Simulation summary

compound, space group, theory, result
Rb2TlCeCl6, #14, r2SCAN+U, site-resolved magnetic moment (Ce) 0.99 μB
Li3Mg2UO6, #12, r2SCAN+U, site-resolved magnetic moment (U) 0.88 μB
Ca2MnNpO6, #148, r2SCAN+U, site-resolved magnetic moment (Mn) 4.07 μB; site-resolved magnetic moment (Np) 1.32 μB; site-resolved magnetic moment (O) -0.04 μB
Ni9CuAl2, #123, r2SCAN, site-resolved magnetic moment (Cu) 0.07 μB; site-resolved magnetic moment (Al) -0.03 μB
LaCoGe3, #65, r2SCAN, site-resolved magnetic moment (Co) 0.61 μB
Ti2FeGa2, I41/amd, r2SCAN, site-resolved magnetic moment (Ti) -0.23 μB; site-resolved magnetic moment (Fe) 0.68 μB
MnFe3Sn2(PO4)6, #146, r2SCAN+U, site-resolved magnetic moment (Mn) 4.12 μB
Co5Ni4Rh, P1, r2SCAN, site-resolved magnetic moment (Rh) 0.81 μB
Pd14PtBi, #38, r2SCAN, site-resolved magnetic moment (Pt) 0.20 μB
K2YPuSe4, #10, r2SCAN+rVV10, site-resolved magnetic moment (Pu) 4.82 μB
EuMg2H6, P4/mmm, r2SCAN, site-resolved magnetic moment (Eu) 6.69 μB
LaCm4N5, #79, r2SCAN, site-resolved magnetic moment (La) 0.06 μB; site-projected magnetic moment of curium 6.41 μB
Ba2Pt3SbO12, #166, r2SCAN, site-resolved magnetic moment (Pt) 0.30 μB
Ca6PuO8, #225, r2SCAN+U, site-resolved magnetic moment (Pu) 3.59 μB
NiRhO2, #166, r2SCAN+U, site-resolved magnetic moment (Ni) 1.42 μB; site-resolved magnetic moment (Rh) -0.79 μB; site-resolved magnetic moment (O) -0.11 μB
Hf3Zr2Ga3, P63/mcm, r2SCAN, site-resolved magnetic moment (Hf) 0.07 μB; site-resolved magnetic moment (Zr) 0.22 μB